Calculated properties

CdPbS2 (space group C2/m) was studied in PBEsol, where its enthalpy of formation equals -0.54 eV/atom. Within N12, BaAg5Zn2 (space group Immm) (remark: doubtful: it includes the strain energy of another functional's geometry) is found to have an enthalpy of formation of -0.03 eV/atom. BaRhPdSb2 (space group P4/nmm) was studied in optB88-vdW (remark: doubtful: it includes the strain energy of another functional's geometry), where its enthalpy of formation equals -0.75 eV/atom. Within r2SCAN, Cd2HgSeTe2 (space group P3m1) is found to have an enthalpy of formation of -0.47 eV/atom. Within PBEsol, CaPb3Cu4As4F4 (space group I4mm) is found to have an enthalpy of formation of -1.05 eV/atom. Within HSE06, Co4AgSe8 (space group F-43m) (remark: doubtful: it includes the strain energy of another functional's geometry) is found to have an enthalpy of formation of -0.27 eV/atom. Within MACE-MPA-0 (machine-learned potential), IrCoRhAl4 (space group Amm2) is found to have an enthalpy of formation of -0.77 eV/atom. Y5Pd4Ga (space group P4/mmm) was studied in PBEsol, where its enthalpy of formation equals -0.82 eV/atom. BiScTe3 (space group R3m) was studied in r²SCAN+D3(BJ), where its enthalpy of formation equals -0.41 eV/atom. Within PET-OMAD-S (machine-learned potential), Ca4GeTe2S3 (space group C2) is found to have an enthalpy of formation of -1.56 eV/atom. Hf2N2Se (space group Immm) was studied in r2SCAN, where its enthalpy of formation equals -1.86 eV/atom. Ba3Sr2CaO6 (space group P-62m) was studied in SevenNet-0 (machine-learned potential), where its enthalpy of formation equals -2.58 eV/atom.